MgGa2Te2Se2 (space group P1, #1) was studied in r2SCAN+rVV10, where its distance to the convex hull equals 37 meV/atom, its cohesive energy per atom equals 3.35 eV/atom, its ρ equals 4.80 g/cm³ and its E_form (SOC) equals -0.730 eV/atom.